## C2HgN2Se2 (P21/c)
HSEsol results
theoretical smallest direct gap: 3.320 eV